DFT results

With r2SCAN-L, we obtain for Mo3Rh2Cu3 [Amm2] a mean density of states in a window of roughly ±0.2 eV centred on E_F of 1.063 states/eV per atom.

With r2SCAN, we obtain for Ca₃AlO [Pm3̄m, cubic] (+1% strain applied along the [110] axis) a mean density of states in a window of roughly ±0.2 eV centred on E_F of 0.634 states/eV per atom.

Calculations on Sc₃Ru₂Al [P4/mmm, tetragonal] with PBEsol+SOC yield a mean density of states in a window of roughly ±0.2 eV centred on E_F of 0.524 states/eV per atom.

With PBEsol, we obtain for Nb₆IrNi [Pm3̄, cubic] a mean density of states in a window of roughly ±0.2 eV centred on E_F of 0.804 states/eV per atom, a VRH shear modulus G of 92.87 GPa, an E_Hill of 244.1 GPa, a stiffness matrix element C11 of 405.6 GPa, a stiffness matrix element C12 of 125.2 GPa and a stiffness matrix element C44 of 70.08 GPa.

Calculations on TiZrTaSe6 [P3m1] (+0.75% biaxial strain in the (0001) plane) with SCAN yield a mean density of states in a window of roughly ±0.2 eV centred on E_F of 0.370 states/eV per atom.

Calculations on Sr₂Sc [R3̄m, rhombohedral] with r2SCAN yield a mean density of states in a window of roughly ±0.2 eV centred on E_F of 2.238 states/eV per atom, an average v_F of 1.339 10⁵ m/s, a ħω_p (directional average) of 2.229 eV, a ħω_p,ab of 2.340 eV, a c-axis unscreened plasma energy of 1.988 eV and a direction-averaged resistivity scaling figure of merit (ρ_0λ) of 18.62 10⁻¹⁶ Ω m².

Calculations on CaPt₆B₂ [P6/mmm, hexagonal] with r2SCAN yield a mean density of states in a window of roughly ±0.2 eV centred on E_F of 0.270 states/eV per atom.

Calculations on Ca2Pt3Au [R-3m] with AM05 yield a mean density of states in a window of roughly ±0.2 eV centred on E_F of 0.616 states/eV per atom.

Calculations on VRuIrPt [Pmmm, orthorhombic] (using the VFeIrPt cell parameters) with r2SCAN yield a mean density of states in a window of roughly ±0.2 eV centred on E_F of 0.555 states/eV per atom and an average v_F of 4.812 10⁵ m/s.

Calculations on CoNi₂Ge₃ [P4/mmm, tetragonal] with HSE06 yield a mean density of states in a window of roughly ±0.2 eV centred on E_F of 0.297 states/eV per atom, a near-E_F spin polarization of 9.47 % and a largest local magnetic moment (spin contribution) of 1.345 μB.

With LDA, we obtain for RuPd₂NiGe₂ [P4̄m2, tetragonal] a mean density of states in a window of roughly ±0.2 eV centred on E_F of 0.781 states/eV per atom.

With LDA, we obtain for TaCu₃ [Fm3̄m, cubic] a mean density of states in a window of roughly ±0.2 eV centred on E_F of 0.346 states/eV per atom and an average v_F of 4.575 10⁵ m/s.